Calculated properties

According to B3LYP-D4/C-PCM with no outer waters, CdCl(H<sub>2</sub>O)<sub>5</sub>⁺ (aq) (singlet state, octahedral geometry) has an internuclear distance between the most positively charged H and the O bonded to it of 0.971 Å, a vibrational ZPE of 315.6 kJ/mol and a coordination number of cadmium of 6.

According to a collision-limit estimate on r²SCAN-D4//PBE0-D3(BJ), the gas-phase reaction SnMe3(acac) → SnMe3 + acac (acac: acetylacetonato) (remark: not checked against measurements) has a log10 of the upper limit to the high-pressure-limit rate constant (s⁻¹) at 200 °C of -14.1, a log10 of the upper limit to the high-pressure-limit rate constant (s⁻¹) at 300 °C of -8.2 and a log10 of the upper limit to the high-pressure-limit rate constant (s⁻¹) at 400 °C of -4.1.

According to r2SCAN, flat, uncovered (0001) face of Al<sub>3</sub>Ir in the P63/mmc structure, ending in a layer of Al atoms (terminated with the top layer 1.32 Å above the next (Al/Ir) layer, (1×1) surface cell) has a relaxation of the surface layer spacing d<sub>12</sub> (positive if it expands) of -13.2 %.

According to RPBE, fcc Ir Σ11 (113)[1-10] symmetric tilt grain boundary containing Al solute (one segregated atom for every 0.86 nm² of boundary) (remark: only its sign in r2SCAN was checked against measurements) has a Rice-Wang ΔW<sub>sep</sub> per solute, most favorable free-surface site on either side of the fracture (< 0 embrittling) of -0.32 eV.

At the rev-vdW-DF2 on r²SCAN+rVV10 geometries level, the reaction P=O + NH3 → P(NH2)-OH of one molecule with one P=O bond in phosphosilicate glass (PSG) with P:Si = 1:8 (Si<sub>32</sub>P<sub>4</sub>O<sub>74</sub> model) (at one 1.45 Å bond picked for a low transition state and for a low product, with the attacked P bonded to 4 O, and the double bond's O to 1 P) (remark: the same calculation in r2SCAN+rVV10 missed its lab check on reaction energies; the glass is a bond-switching model) shows an E(product) − E(empty glass) − E(free molecule) of 0.00 eV.

At the a collision-limit estimate on CCSD(T)//PBE0-D3(BJ) level, the gas-phase reaction BiCl2(NCO) → BiCl2 + NCO (remark: not checked against measurements) shows a log10 of the upper limit to the high-pressure-limit rate constant (s⁻¹) at 200 °C of -13.3, a log10 of the upper limit to the high-pressure-limit rate constant (s⁻¹) at 300 °C of -7.8 and a log10 of the upper limit to the high-pressure-limit rate constant (s⁻¹) at 400 °C of -3.9.

At the r²SCAN+rVV10 level, trichloro(cyclopentadienyl)hafnium adsorbed on a full inhibitor layer of acetic acid (bound by AcOH → C2H3O2* + ½ H2; 7.4 per nm²), less one molecule per cell, on bare W(110) (1.48 nm² cell) (remark: a better pose may have been missed) shows a d(Cl_mol···H_inh), shortest of 2.90 Å, a height of the precursor Hf atom above the topmost heavy atom of the undisturbed layer of 4.0 Å and a Q<sub>Bader</sub>(adsorbate) of -0.05 e.

According to HSE06 ΔSCF on r²SCAN geometries, a vacancy of As next to interstitial H in CuAu-I ordered InGaAs2 (P-4m2) (In and Ga in alternate (001) planes (the real alloy is mostly random), charge +2, atom: In with 1 H at 2.02 Å and 3 As at 2.61 to 2.66 Å, 2.0 Å from the defect) (remark: such values missed their lab check, which had only other elements; one k-point can split like atoms by about 0.3 eV) has an In 3d XPS chemical shift relative to the defect-free host of 0.73 eV.

According to r2SCAN, an O atom (bonded to 3 In; 2.53 Å from the defect) at an O vacancy (charge +2; the missing O was bonded to 4 In; nearest metals In at 2.4 Å, In at 2.6 Å, In at 2.6 Å, In at 2.7 Å and Ga at 3.8 Å) in amorphous In-Ga-Zn-O (In:Ga:Zn = 3:2:1) (remark: not checked against measurements; a learned potential made the glass; without the cell's charged background, about 0.2 eV higher per unit of positive charge; with the core hole its sign may differ) has an initial-state oxygen 1s core-electron binding energy minus its mean value in the film without defects of 0.12 eV and an initial-state O 1s core-level shift (CLS) from the same atom's binding energy in the pristine structure of 0.41 eV.

According to r2SCAN, S replacing Cu at the (101)[010] STGB in θ-CuAl<sub>2</sub> (solute replacing Cu at 1.4 Å from the GB plane, coverage of 1 atom per 0.92 nm²) (remark: not checked against measurements; a lower structure of the clean boundary exists; the solute relaxes over 1 Å off that site) has an E<sub>seg</sub> relative to a substitutional site in bulk CuAl<sub>2</sub> (negative if bound) of -0.53 eV.

At the r2SCAN level, charge-compensated La-doped tetragonal Hf<sub>0.75</sub>Zr<sub>0.25</sub>O<sub>2</sub> (P42/nmc) with La on 6.25% of cation sites and vacancies on 1.56% of O sites (fully relaxed Hf<sub>23</sub>Zr<sub>7</sub>La<sub>2</sub>O<sub>63</sub> supercell, one special quasi-random structure) (remark: the same calculation in r2SCAN+rVV10 missed its lab check; the tetragonal cell is distorted, and is tetragonal only on average; the cell is held, and may deform if free; linear only in small fields) shows an average low-frequency dielectric constant at constant strain of 31.5, a lowest principal low-frequency permittivity at constant strain, electronic plus ionic of 24.7, a middle principal static relative permittivity at fixed strain of 34.3 and a highest principal component of the static clamped-strain permittivity of 35.6.

According to r²SCAN + T-matrix and Boltzmann transport, the point defect Si<sub>i</sub> in cubic diamond (C) (charge q = 0, 2S = 2, n<sub>def</sub> = 1×10²⁰ cm⁻³) (remark: this method missed its lab check; leaves out scattering by the defect's spin or reorientation) has a relative reduction in κ<sub>ph</sub> (300 K) of 77 % and a Δ(1/κ) at room temperature of 1.5 m K/kW.

At the B2GP-PLYP-D3(BJ)//ωB97X-D3(BJ) level, gaseous Ir(C5Me5) (name: (pentamethylcyclopentadienyl)iridium) (remark: a ground state's spin is unsure) shows a relative electronic energy of the singlet (triplet = 0) of -0.15 eV.

According to HISS, an O vacancy holding one H in amorphous In-Zn oxide (In:Zn = 1:2) (Fermi level at the conduction band minimum, against ½O2 and ½H2) (remark: a learned potential made the glass; not checked against measurements) has a standard deviation of the formation energy over sites, charge state +1 of 0.30 eV.

According to B2GP-PLYP-D3(BJ)//ωB97X-D3(BJ), Ni(CO)<sub>3</sub>(PH<sub>3</sub>) → Ni(CO)<sub>2</sub>(PH<sub>3</sub>) + CO (gas phase) (remark: not checked against measurements) has a bond cleavage energy at 0 K of 1.73 eV.

At the rev-vdW-DF2 level, Mo((CH3)3CNH2)((CH3)3CN)N adsorbed on Mo/N-terminated β-Mo2N(001) shows a d<sub>min</sub>(Mo_ads-Mo_surf) of 2.57 Å, a d(N_ads–Mo_surf), shortest of 2.05 Å, a longest intra-adsorbate C-C bond length of 1.54 Å, a maximum Mo-N bond length within the adsorbate of 2.26 Å and a maximum C-N bond length within the adsorbate of 1.51 Å.